Computed values

Ge$_2$SnF$_8$ in C2/m, no. 12, ultrathin sheet, 3-layer stack | r2SCAN+rVV10+SOC | computed minimum direct band gap 3.944 eV
Ga5As4Sb in I-4 | PBEsol | computed minimum direct band gap 0.290 eV
Mg2Cd3Se2Te3 in Imm2, (010) surface, 8.9 Å film | r2SCAN+rVV10 | computed minimum direct band gap 1.964 eV
Zr$_2$Sn$_3$S$_7$Se$_3$ in Cm, no. 8, ultrathin sheet, 2-layer stack | HSE06+D3 | computed minimum direct band gap 1.875 eV
GaNbO4 in I41md, (110) surface, 4.6 Å film | r2SCAN | computed minimum direct band gap 3.967 eV
Na$_4$TlI$_5$ (010) in Immm, no. 71, 9.9 Å slab | MS-B86bl | computed minimum direct band gap 3.538 eV
K$_2$LaReN$_4$ in I-4, no. 82 | HSE06 | computed minimum direct band gap 3.181 eV
SrS$_3$ (100) in P-42$_1$m, no. 113, 16.6 Å slab | PBEsol | computed minimum direct band gap 1.214 eV
Rb4BeP2 in R-3m, (11-20) surface, 14.4 Å film | HSE06 | computed minimum direct band gap 0.950 eV
Rb$_2$MgClBr$_3$ (100) in Immm, no. 71, 12.5 Å slab | HSE06 | computed minimum direct band gap 4.952 eV
KHg$_2$AlS$_4$ (010) in I222, no. 23, 11.2 Å slab | HSEsol+SOC | computed minimum direct band gap 2.980 eV
GeSbTe$_3$ in R-3, no. 148, ultrathin sheet, 2-layer stack | HSE06+D3 | computed minimum direct band gap 1.191 eV
KGeO6I in P312, (11-20) surface, 10.1 Å film | HSE06 | computed minimum direct band gap 2.906 eV
Cd$_2$Zn$_2$S$_3$Te (11-20) in R3m, no. 160, 4.0 Å slab | HSE06 | computed minimum direct band gap 3.377 eV
Cs2CaI4 in I4/mmm | HSE06 | computed minimum direct band gap 4.915 eV
Sc2TiO5 in Cmcm, (001) surface, 10.0 Å film | r2SCAN | computed minimum direct band gap 4.087 eV
Mg$_2$HfO$_4$ (100) in C2/m, no. 12, 21.1 Å slab | rev-vdW-DF2 | computed minimum direct band gap 3.948 eV
SnSiGe$_2$ (110) in Imm2, no. 44, slab thickness 11.8 Å, H-passivated | vdW-DF | computed minimum direct band gap 1.280 eV
Ba$_2$AlSiP (010) in P2$_1$/m, no. 11, 4.3 Å slab | r2SCAN | computed minimum direct band gap 0.684 eV
Pb$_4$GeTe$_5$ (110) in I4, no. 79, 7.1 Å slab | HSEsol | computed minimum direct band gap 1.714 eV
SbGaTe$_3$ in P2$_1$/m, no. 11 | HSE06+D3 | computed minimum direct band gap 0.762 eV
AlB2N2P in I-4m2, (100) surface, 5.9 Å film | HSE06 (remark: doubtful: the cells may differ in a second way, such as a distortion that only some of them made, so their differences needn't come from the stated change) | computed minimum direct band gap 2.114 eV
Ba2MgB2S6 in C2/m | HISS+SOC | computed minimum direct band gap 3.272 eV
CsHgBrI$_2$ in P2$_1$/m, no. 11 | HSE06 | computed minimum direct band gap 3.267 eV